When monoclinic Ge2ZrF8 (C2/m, no. 12) (uniaxially strained by +1% along [010], zero transverse strain) is calculated with r2SCAN+rVV10 (remark: doubtful), the directional harmonic mean hole mass ⟨1/m_h*⟩⁻¹ is 1.575 m_e.
We ran MS1 on monoclinic Ti2NbMoSe8 (Cm, no. 8) and found that its magnetic moment is 0.1 μ_B/atom.
We ran r2SCAN on tetragonal HfCuSiAs (P4/nmm, no. 129) (shear strain of +2.25% between the [001] and [100] directions) and found that its average nearest-neighbor distance is 2.559 angstrom, its minimum distance from Cu to its nearest neighbors is 2.478 angstrom and its longest Cu–X distance (X = first-shell neighbor) is 2.582 angstrom.
When cubic WMo15 (Pm-3m, no. 221) is calculated with r2SCAN, the ρ is 10.77 g/cc, the average nearest-neighbor distance is 2.728 angstrom, the lattice parameter a is 6.302 angstrom and the ⟨d_NN⟩ (W site, 8-fold coordination) is 2.731 angstrom.